Calculated properties

| crystal | symmetry | functional | result |
|---|---|---|---|
| Sr2InGaS5 | Cmc21 | DFT-r2SCAN | conduction-band density-of-states effective mass 0.67 m0; effective density of states in the conduction band at 300 K 1.4e+19 cm^-3; energy of the next conduction band above the lowest one 0.23 eV; hole eff. mass 2.1 m0; density of states effective mass of holes 2.7 m0; effective density of states for holes at T = 300 K 1.1e+20 cm^-3 |
| Cs2PbIBrCl2 | I4mm | r2SCAN+rVV10 | conduction-band density-of-states effective mass 0.82 m0; effective density of states in the conduction band at 300 K 1.9e+19 cm^-3; energy of the next conduction band above the lowest one 0.00 eV; hole eff. mass 0.48 m0; density of states effective mass of holes 1.2 m0; effective density of states for holes at T = 300 K 3.4e+19 cm^-3 |
| C₁₄H₁₁FN₂O₃ | Cc | r2SCAN+rVV10 | conduction-band density-of-states effective mass 9.1 m0; effective density of states in the conduction band at 300 K 6.9e+20 cm^-3; energy of the next conduction band above the lowest one 0.00 eV; hole eff. mass 2.0 m0; density of states effective mass of holes 5.7 m0; effective density of states for holes at T = 300 K 3.4e+20 cm^-3 |
| sodium tetrafluorobromate(III) | I4/mcm | DFT-r2SCAN | conduction-band density-of-states effective mass 1.1 m0; effective density of states in the conduction band at 300 K 3e+19 cm^-3; energy of the next conduction band above the lowest one 0.22 eV; hole eff. mass 20 m0; density of states effective mass of holes 23 m0; effective density of states for holes at T = 300 K 2.7e+21 cm^-3 |
| S₄SiSr₂ | Pnma | DFT-r2SCAN | conduction-band density-of-states effective mass 1.6 m0; effective density of states in the conduction band at 300 K 5.2e+19 cm^-3; energy of the next conduction band above the lowest one 0.00 eV; hole eff. mass 1.3 m0; density of states effective mass of holes 2.4 m0; effective density of states for holes at T = 300 K 9.6e+19 cm^-3 |
| Na2LiRhH6 | P-3m1 | DFT-r2SCAN | conduction-band density-of-states effective mass 1.3 m0; effective density of states in the conduction band at 300 K 3.6e+19 cm^-3; energy of the next conduction band above the lowest one 1.37 eV; hole eff. mass 6.2 m0; density of states effective mass of holes 14 m0; effective density of states for holes at T = 300 K 1.3e+21 cm^-3 |
| Rb2AgMgCl5 | Cmc21 | r2SCAN+rVV10 | conduction-band density-of-states effective mass 0.49 m0; effective density of states in the conduction band at 300 K 8.5e+18 cm^-3; energy of the next conduction band above the lowest one 0.70 eV; hole eff. mass 4.9 m0; density of states effective mass of holes 6.0 m0; effective density of states for holes at T = 300 K 3.7e+20 cm^-3 |
| FrAlTe2 | C2/c | r2SCAN+rVV10 | conduction-band density-of-states effective mass 1.1 m0; effective density of states in the conduction band at 300 K 2.9e+19 cm^-3; energy of the next conduction band above the lowest one 0.69 eV; hole eff. mass 1.2 m0; density of states effective mass of holes 2.0 m0; effective density of states for holes at T = 300 K 7.2e+19 cm^-3 |
| Ba₄NiO₁₂Re₂ | R3̄m | r2SCAN+U | conduction-band density-of-states effective mass 5.7 m0; effective density of states in the conduction band at 300 K 3.4e+20 cm^-3; energy distance to the next-lowest conduction band with the same spin orientation 0.06 eV; E_CBM(opposite spin) − E_CBM 0.02 eV; hole eff. mass 3.1 m0; density of states effective mass of holes 7.9 m0 |
| O₁₂PtTe₃Tl₂ | R3̄m | DFT-r2SCAN | conduction-band density-of-states effective mass 4.2 m0; effective density of states in the conduction band at 300 K 2.2e+20 cm^-3; energy of the next conduction band above the lowest one 0.70 eV; hole eff. mass 2.7 m0; density of states effective mass of holes 5.8 m0; effective density of states for holes at T = 300 K 3.5e+20 cm^-3 |
| BaF₆KRh | F4̄3m | DFT-r2SCAN | conduction-band density-of-states effective mass 4.5 m0; effective density of states in the conduction band at 300 K 2.4e+20 cm^-3; energy of the next conduction band above the lowest one 0.34 eV; hole eff. mass 8.6 m0; density of states effective mass of holes 27 m0; effective density of states for holes at T = 300 K 3.6e+21 cm^-3 |
| CoCr₂Se₄ | Fd3̄m | DFT-r2SCAN | conduction-band density-of-states effective mass 5.1 m0; effective density of states in the conduction band at 300 K 2.9e+20 cm^-3; energy distance to the next-lowest conduction band with the same spin orientation 0.00 eV; E_CBM(opposite spin) − E_CBM 0.60 eV; hole eff. mass 0.55 m0; density of states effective mass of holes 0.86 m0 |
| C₂₃H₃₀O₉ | P1 | r2SCAN+rVV10 | conduction-band density-of-states effective mass 15 m0; effective density of states in the conduction band at 300 K 1.5e+21 cm^-3; energy of the next conduction band above the lowest one 0.63 eV; hole eff. mass 27 m0; density of states effective mass of holes 13 m0; effective density of states for holes at T = 300 K 1.2e+21 cm^-3 |
| C₆H₁₁Cd₂Cl₅N₂O₃ | P1̄ | r2SCAN+rVV10 | conduction-band density-of-states effective mass 7.1 m0; effective density of states in the conduction band at 300 K 4.8e+20 cm^-3; energy of the next conduction band above the lowest one 0.00 eV; hole eff. mass 2.1 m0; density of states effective mass of holes 6.1 m0; effective density of states for holes at T = 300 K 3.8e+20 cm^-3 |
| C9H11NO6S | P-1 | r2SCAN+rVV10 | conduction-band density-of-states effective mass 12 m0; effective density of states in the conduction band at 300 K 1.1e+21 cm^-3; energy of the next conduction band above the lowest one 0.17 eV; hole eff. mass 16 m0; density of states effective mass of holes 13 m0; effective density of states for holes at T = 300 K 1.2e+21 cm^-3 |
| K₃O₆Sr₂Tc | C2/m | DFT-r2SCAN | conduction-band density-of-states effective mass 15 m0; effective density of states in the conduction band at 300 K 1.4e+21 cm^-3; energy distance to the next-lowest conduction band with the same spin orientation 0.76 eV; hole eff. mass 8.1 m0; density of states effective mass of holes 14 m0; effective density of states for holes at T = 300 K 1.4e+21 cm^-3 |
| Cs₂GdLaO₄ | P3̄m1 | DFT-r2SCAN | conduction-band density-of-states effective mass 1.3 m0; effective density of states in the conduction band at 300 K 3.6e+19 cm^-3; energy distance to the next-lowest conduction band with the same spin orientation 0.05 eV; hole eff. mass 16 m0; density of states effective mass of holes 12 m0; effective density of states for holes at T = 300 K 1e+21 cm^-3 |
| CsGdPo₂ | R3̄m | r2SCAN+rVV10 | conduction-band density-of-states effective mass 0.99 m0; effective density of states in the conduction band at 300 K 2.5e+19 cm^-3; energy distance to the next-lowest conduction band with the same spin orientation 0.16 eV; hole eff. mass 0.54 m0; density of states effective mass of holes 0.98 m0; effective density of states for holes at T = 300 K 2.4e+19 cm^-3 |
| K₂Li₂O₇P₂ | C2/c | DFT-r2SCAN | conduction-band density-of-states effective mass 0.57 m0; effective density of states in the conduction band at 300 K 1.1e+19 cm^-3; energy of the next conduction band above the lowest one 0.68 eV; hole eff. mass 6.1 m0; density of states effective mass of holes 5.7 m0; effective density of states for holes at T = 300 K 3.5e+20 cm^-3 |
| H₂SeZr | R3m | DFT-r2SCAN | conduction-band density-of-states effective mass 2.8 m0; effective density of states in the conduction band at 300 K 1.2e+20 cm^-3; energy of the next conduction band above the lowest one 0.00 eV; hole eff. mass 0.60 m0; density of states effective mass of holes 1.3 m0; effective density of states for holes at T = 300 K 3.8e+19 cm^-3 |
| C₆Cs₂FeN₆Rb | P2₁/c | DFT-r2SCAN | conduction-band density-of-states effective mass 6.8 m0; effective density of states in the conduction band at 300 K 4.4e+20 cm^-3; energy distance to the next-lowest conduction band with the same spin orientation 0.00 eV; E_CBM(opposite spin) − E_CBM 3.21 eV; density of states effective mass of holes 13 m0; effective density of states for holes at T = 300 K 1.2e+21 cm^-3 |
| Na₂PuSbSe₄ | P2/m | r2SCAN+rVV10 | conduction-band density-of-states effective mass 8.1 m0; effective density of states in the conduction band at 300 K 5.8e+20 cm^-3; energy distance to the next-lowest conduction band with the same spin orientation 0.00 eV; E_CBM(opposite spin) − E_CBM 0.16 eV; hole eff. mass 14 m0; density of states effective mass of holes 5.7 m0 |
| molybdenum dinitride | P6₃/mmc | DFT-r2SCAN | conduction-band density-of-states effective mass 4.7 m0; effective density of states in the conduction band at 300 K 2.5e+20 cm^-3; energy of the next conduction band above the lowest one 0.00 eV; hole eff. mass 0.51 m0; density of states effective mass of holes 1.3 m0; effective density of states for holes at T = 300 K 3.5e+19 cm^-3 |
| O₄SnTi | Cmmm | DFT-r2SCAN | conduction-band density-of-states effective mass 0.76 m0; effective density of states in the conduction band at 300 K 1.6e+19 cm^-3; energy of the next conduction band above the lowest one 1.01 eV; hole eff. mass 1.7 m0; density of states effective mass of holes 1.7 m0; effective density of states for holes at T = 300 K 5.5e+19 cm^-3 |
| Al₄S₇Sn | Pmn2₁ | DFT-r2SCAN | conduction-band density-of-states effective mass 2.7 m0; effective density of states in the conduction band at 300 K 1.1e+20 cm^-3; energy of the next conduction band above the lowest one 0.00 eV; hole eff. mass 2.7 m0; density of states effective mass of holes 5.3 m0; effective density of states for holes at T = 300 K 3.1e+20 cm^-3 |
| O₄PbZr | I4₁md | DFT-r2SCAN | conduction-band density-of-states effective mass 0.30 m0; effective density of states in the conduction band at 300 K 4.1e+18 cm^-3; energy of the next conduction band above the lowest one 0.95 eV; hole eff. mass 2.0 m0; density of states effective mass of holes 1.9 m0; effective density of states for holes at T = 300 K 6.7e+19 cm^-3 |
| AsCa₄Cl₅ | C2/m | r2SCAN+rVV10 | conduction-band density-of-states effective mass 0.95 m0; effective density of states in the conduction band at 300 K 2.3e+19 cm^-3; energy of the next conduction band above the lowest one 0.80 eV; hole eff. mass 0.89 m0; density of states effective mass of holes 2.1 m0; effective density of states for holes at T = 300 K 7.7e+19 cm^-3 |
| O₈P₂SrV | C2/m | r2SCAN+U | conduction-band density-of-states effective mass 14 m0; effective density of states in the conduction band at 300 K 1.3e+21 cm^-3; energy distance to the next-lowest conduction band with the same spin orientation 0.05 eV; hole eff. mass 8.8 m0; density of states effective mass of holes 13 m0; effective density of states for holes at T = 300 K 1.1e+21 cm^-3 |
| Cs₂NaSb₂Tl | Ibam | r2SCAN+rVV10 | conduction-band density-of-states effective mass 0.91 m0; effective density of states in the conduction band at 300 K 2.2e+19 cm^-3; energy of the next conduction band above the lowest one 0.52 eV; hole eff. mass 0.65 m0; density of states effective mass of holes 0.84 m0; effective density of states for holes at T = 300 K 1.9e+19 cm^-3 |
| CeLiTe₂ | R3̄m | r2SCAN+rVV10 | conduction-band density-of-states effective mass 2.0 m0; effective density of states in the conduction band at 300 K 7.2e+19 cm^-3; energy distance to the next-lowest conduction band with the same spin orientation 0.05 eV; density of states effective mass of holes 29 m0; effective density of states for holes at T = 300 K 3.9e+21 cm^-3; splitting between the top valence band and the next same-spin band 0.63 eV |
| Rb2PtI2Br4 | I4/mmm | r2SCAN+rVV10 | conduction-band density-of-states effective mass 0.48 m0; effective density of states in the conduction band at 300 K 8.3e+18 cm^-3; energy of the next conduction band above the lowest one 1.04 eV; hole eff. mass 1.0 m0; density of states effective mass of holes 3.0 m0; effective density of states for holes at T = 300 K 1.3e+20 cm^-3 |
| MnO₆Sc₂Ti | P2₁/c | r2SCAN+U | conduction-band density-of-states effective mass 3.5 m0; effective density of states in the conduction band at 300 K 1.7e+20 cm^-3; energy distance to the next-lowest conduction band with the same spin orientation 0.05 eV; hole eff. mass 24 m0; density of states effective mass of holes 17 m0; effective density of states for holes at T = 300 K 1.8e+21 cm^-3 |